## Hf<sub>6</sub>O (R-3, rhombohedral)
r²SCAN results
real part of the dielectric function at 633 nm: 5.6
Im(ε) at 633 nm: 24

## AsMgRu (P-62m, hexagonal)
r²SCAN results
real part of the dielectric function at 633 nm: 3.7
Im(ε) at 633 nm: 17

## GeLa<sub>4</sub>S<sub>3</sub> (R-3m, rhombohedral)
r2SCAN+rVV10 results
real part of the dielectric function at 633 nm: 2.9
Im(ε) at 633 nm: 5.1

## AsLa<sub>8</sub>P<sub>3</sub>S<sub>4</sub> (R-3m, rhombohedral)
r2SCAN+rVV10 results
real part of the dielectric function at 633 nm: 4.5
Im(ε) at 633 nm: 0.79